Simulation summary

DFT (r2SCAN) predicts that a v_{N}⁰ center (site 1 of 6) in monoclinic ScAl5N6 (space group Cm, #8) (36 atoms per supercell) has a total spin moment per cell of 1 μ_B and a maximum local spin moment of 0.242 μ_B.
DFT-PBE gives a v_{Al}⁰ center in layered alpha-LiAlO2 (28 atoms per supercell) a total spin moment per cell of 3 μ_B and a maximum local spin moment of 0.381 μ_B.
DFT-PBE gives Nb substituting for Mo in a sheet of ZrMo2O8 (25% Nb) a total spin moment per cell of 1 μ_B.
mBJ gives a v_{As}⁰ center in orthorhombic AlAs (space group Cmc2_1, #36) (biaxial ε_∥ = -1% on (10-10), 32 atoms/cell) a total spin moment per cell of 1 μ_B and a maximum local spin moment of 0.054 μ_B.
DFT (LDA) predicts that a Br_{i}⁰ center in PbFCl-type BaFBr (24 atoms per supercell) (remark: doubtful) has a total spin moment per cell of 0.331 μ_B and a maximum local spin moment of 0.098 μ_B.
DFT-PBEsol gives a Mn_{V} center in trigonal Fe2VN3 (space group P3m1, #156) (sublattice concentration 1/4) (remark: doubtful) a total spin moment per cell of 1.893 μ_B.
RPBE predicts that a C_{N} center (4-fold site) in rhombohedral MgSiN2 (space group R3m, #160) (7.14% C substitution) has a total spin moment per cell of 1 μ_B and a maximum local spin moment of 0.480 μ_B.
DFT (r2SCAN) gives W substituting for V in HfVO4 (space group Pmn21) (1 in 4) a total spin moment per cell of 5 μ_B and a maximum local spin moment of 1.665 μ_B.
DFT (r2SCAN) predicts that a neutral Cl vacancy in K2PdCl4 (space group P4/mmm) (28-atom cell) has a total spin moment per cell of 0.999 μ_B and a maximum local spin moment of 0.677 μ_B.
rVV10 predicts that a neutral W vacancy (next to 6 S) in WSTe (space group P-6m2) (36-atom cell) (remark: doubtful) has a total spin moment per cell of 0.458 μ_B and a maximum local spin moment of 0.069 μ_B.
hybrid DFT (HSE06) gives a v_{Sb}⁰ center (site 4 of 5) in monoclinic Al6Sb5As (space group Pm, #6) (24 atoms per supercell) (remark: doubtful) a total spin moment per cell of 0.000 μ_B and a maximum local spin moment of 0.000 μ_B.
DFT-PBE predicts that a v_{N}⁰ center (site 2 of 8) in monoclinic Sn2GeSi3N8 (space group Pm, #6) (28 atoms per supercell) (remark: doubtful) has a total spin moment per cell of 0.458 μ_B and a maximum local spin moment of 0.037 μ_B.
DFT-PBEsol predicts that a v_{As}⁰ center (site 2 of 2) in orthorhombic Al5P2As3 (space group Imm2, #44) (30 atoms per supercell) (remark: doubtful: the moment doesn't fit the electron count, so bands are partly filled on this k-mesh) has a total spin moment per cell of 0.887 μ_B and a maximum local spin moment of 0.038 μ_B.
DFT (r2SCAN) gives a v_{Sb}⁰ center in a sheet of GeYSbTe4 (28 atoms per supercell) (remark: doubtful: the moment doesn't fit the electron count, so bands are partly filled on this k-mesh) a total spin moment per cell of 1.222 μ_B and a maximum local spin moment of 0.171 μ_B.
PBE+D3 predicts that a neutral In vacancy in CdZnIn4O8 (space group F-43m) (28-atom cell) has a total spin moment per cell of 3 μ_B and a maximum local spin moment of 0.406 μ_B.
rev-vdW-DF2 predicts that a neutral W vacancy (next to 6 Se) in W3MoSe4Te4 (space group P3m1) (36-atom cell) (remark: doubtful: the moment doesn't fit the electron count, so bands are partly filled on this k-mesh) has a total spin moment per cell of 0.878 μ_B and a maximum local spin moment of 0.090 μ_B.
DFT (LDA) predicts that a v_{Br}⁰ center in tetragonal BiOBr (24 atoms per supercell) (remark: doubtful) has a total spin moment per cell of 0.320 μ_B and a maximum local spin moment of 0.020 μ_B.
DFT-PBE predicts that As substituting for Ge (next to 4 Si) in SnSiGe2 (space group P3m1) (1 in 16) (remark: doubtful: the moment doesn't fit the electron count, so bands are partly filled on this k-mesh) has a total spin moment per cell of 0.671 μ_B and a maximum local spin moment of 0.054 μ_B.
DFT-PBEsol gives Se substituting for Br in RbSn2AsBr2 (space group P-6m2) (1 in 8) (remark: doubtful: the moment doesn't fit the electron count, so bands are partly filled on this k-mesh) a total spin moment per cell of 0.707 μ_B and a maximum local spin moment of 0.050 μ_B.
WC predicts that a Pb_{Ba} center in cubic Ba2TiMnO6 (space group Fm-3m, #225) (sublattice concentration 1/8) (remark: not the ground state) has a total spin moment per cell of 12 μ_B and a maximum local spin moment of 2.515 μ_B.
PW91 gives a neutral Cl vacancy (4-fold site) in cotunnite (PbCl2) (space group Pnma) (24-atom cell) a total spin moment per cell of 1 μ_B and a maximum local spin moment of 0.167 μ_B.
r²SCAN+rVV10 gives a v_{N}⁰ center (site 2 of 2) in β-Si3N4 (42 atoms per supercell) a total spin moment per cell of 1 μ_B and a maximum local spin moment of 0.052 μ_B.
DFT-PBEsol predicts that Ge substituting for P (site 2 of 4) in B2Al3P4As (space group R3m) (1 in 16) (remark: doubtful: the moment doesn't fit the electron count, so bands are partly filled on this k-mesh) has a total spin moment per cell of 0.555 μ_B and a maximum local spin moment of 0.032 μ_B.
optB88-vdW+U predicts that a Mg_{Li} center (site 1 of 3) in orthorhombic Li4MoCrO8 (space group Amm2, #38) (sublattice concentration 1/8) has a total spin moment per cell of 0.999 μ_B and a maximum local spin moment of 1.021 μ_B.